Calculated properties

At the BKS (force field) level, fluorite-type SiO₂ (#225) shows a relative energy vs. the C2221 polymorph of 738.6 meV per atom.